Calculated properties

Pb4CGe3 (space group P3m1) was studied in SevenNet-l3i5 (machine-learned potential) (remark: doubtful: it relaxed to a cell whose proportions differ from the given one's by over 8%), where its ΔE_f equals 0.56 eV atom⁻¹.

Within HSEsol, Ge2 S3 Te1 (space group C2, #5) (-0.5% uniaxial strain along [010]) is found to have a calculated direct band gap of 2.658 eV and a 50th-percentile optical transition energy of 5.962 eV.

Within HSE06, Ag2 La1 Y3 (space group P4/mmm, #123) is found to have an elastic stiffness constant C33 of 63.86 GPa, an elastic stiffness constant C44 of 29.51 GPa, a Hill-averaged Poisson ratio of 0.282, a speed of sound (longitudinal, polycrystalline) of 3.566 km s⁻¹, a transverse acoustic velocity v_T in polycrystalline form of 1.964 km s⁻¹ and an elastic-constant Debye temperature T_D of 213.7 K.

Within LDA, Cr1 Ni3 (space group Pmmn, #59) is found to have a density of states within about 0.2 eV of the Fermi energy of 1.139 states/eV per atom and a maximum spin magnetic moment on a single atom of 0.006 Bohr magnetons.

Co2 Ge1 Mg2 (space group P4/mbm, #127) was studied in HSE06 (remark: doubtful), where its ΔE_f equals -0.04 eV atom⁻¹.

Within SevenNet-l3i5 (machine-learned potential), Al5 Co4 Pt1 (space group P4/mmm, #123) (+0.8% biaxial strain in the (001) plane) is found to have a strain energy of 0.854 meV per atom and a mean biaxial stress (tension positive) of 1.427 GPa.

MgNi5Sn (space group P4/mmm) was studied in PET-OMat-S (machine-learned potential), where its B_0 equals 130 GPa.

Within r²SCAN, Cd1 F3 Na1 (space group Pm-3m, #221) is found to have a ΔE_f of -2.48 eV atom⁻¹.